Computed values

formula; symmetry; system; method; remark; result; experimental value
CaAg4Al8Si; P4mm; neutral Si-on-Ag antisite (site 4 of 4), 28-atom cell, from the pure elements; GGA-PBEsol; -; formation energy 0.24 eV; -
uranium boride (UB12); No. 225; -; r²SCAN; -; "unit-cell edge length a 7.440 angstrom; ρ_calc 5.932 g/cm^3; average nearest-neighbor distance 1.772 angstrom; minimum nearest-neighbour distance 1.689 angstrom"; a = 7.477 Å (face-centered cubic), density 5.854 g/cm³ (cubic, X-ray)
CsCl-type CaPd; No. 221; -; LDA (VWN); doubtful; mean Fermi speed 6.313 10⁵ m/s; -
Sn3Ge5SeTe7; No. 1; Al dopant on a Ge site (site 5 of 5), 1 in 10; PET-OMat-S (machine-learned potential); -; substitution energy -0.15 eV; -
Pd3NiCu2; P4/mmm; -; GGA-PBEsol; without LO-TO splitting; highest phonon wavenumber at q = 0 (without LO–TO splitting) 230 1/cm; -
scandium tin oxide (Sc3SnO); No. 127; (100) surface plane, 12.3 Å film; r²SCAN; -; "average nearest-neighbor distance 2.330 angstrom; film thickness t from the outermost nuclear positions 11.65 angstrom; minimum nearest-neighbour distance 2.010 angstrom"; -
Ta5Ru intermetallic; No. 123; -; PET-OMat-S (machine-learned potential); -; ΔE_f -0.18 eV atom⁻¹; -
zirconium lead oxide (Zr2PbO2); No. 139; neutral interstitial B atom, 25-atom cell; HSEsol; -; mean density of states in a window of roughly ±0.4 eV centred on E_F 0.237 states/eV per atom; -
Ta3Mo intermetallic; No. 12; (100) surface plane, 4.6 Å film; r²SCAN; doubtful; mean density of states in a window of roughly ±0.2 eV centred on E_F 1.329 states/eV per atom; -
WGeAs(010); No. 12; 8.1 Å film; HSE06; doubtful; work function Φ 4.92 eV; -
Ru2CoCu intermetallic; No. 187; neutral Co antisite on the Cu site, 36-atom cell; SOGGA; doubtful; net μ_spin per cell 8.841 μ_B; -
titanium tungsten nickel silicide (TiWNi2Si2); No. 11; (010) surface plane, 3.6 Å film; LDA; -; work function Φ 4.82 eV; -